Computed values

According to r2SCAN+rVV10 on rescaled r2SCAN geometries, one S atom captured by the Nb monovacancy in NbAl3 (niobium trialuminide) (I4/mmm) (S in 8-fold Al coordination) (remark: not checked against measurements) has a binding energy of interstitial sulfur to the vacancy excluding ZPE (positive for attraction) of 4.27 eV and an energy released when the vacancy captures an interstitial S atom (positive if exothermic, with r²SCAN zero-point correction) of 4.29 eV. According to RPBE on rescaled r2SCAN geometries, one S atom captured by the Si monovacancy in IrSi (iridium monosilicide) (Pnma) (S coordinated by 6 Ir and 2 Si) (remark: not checked against measurements) has a binding energy of interstitial sulfur to the vacancy excluding ZPE (positive for attraction) of 4.12 eV and an energy released when the vacancy captures an interstitial S atom (positive if exothermic, with r²SCAN zero-point correction) of 4.15 eV. According to RPBE on rescaled r2SCAN geometries, one S atom captured by the Ti monovacancy in TiC (titanium carbide) (Fm-3m) (S with 5 Ti and 6 C neighbors, host C shifted to off-lattice positions) (remark: not checked against measurements; the lowest interstitial has a host atom off its site, which may take a high barrier to reach; in the undisturbed crystal it would dissolve less, bind to vacancies much more strongly and perhaps move faster; the lone vacancy reconstructs, with host C displaced off the lattice sites) has a binding energy of interstitial sulfur to the vacancy excluding ZPE (positive for attraction) of 3.14 eV and an energy released when the vacancy captures an interstitial S atom (positive if exothermic, with r²SCAN zero-point correction) of 3.14 eV. At the RPBE on rescaled r2SCAN geometries level, one S atom captured by the Ti monovacancy in TiAlN2 (I41/amd) (S coordinated to 2 N, one Al atom shifted from its own site onto the Ti sublattice) (remark: not checked against measurements; the small cell strains the interstitial, raising its energy; the lone vacancy reconstructs, with one Al atom moved from its own site to a site of Ti) shows a binding energy of interstitial sulfur to the vacancy excluding ZPE (positive for attraction) of 1.25 eV and an energy released when the vacancy captures an interstitial S atom (positive if exothermic, with r²SCAN zero-point correction) of 1.25 eV.